Computed values

DFT-r2SCAN predicts that neutral As on the Al site (As_Al) (site 1 of 3) in Al3Ga3P4As2 (space group P3m1) (48-atom supercell, referenced to the pure elements) has a formation energy E_f of 2.85 eV.
DFT-r2SCAN predicts that a neutral missing S atom (v_S) (site 1 of 3) in Nb2Ba3S7 (space group I4/mmm) (24-atom supercell, referenced to the pure elements) has a formation energy E_f of 2.82 eV.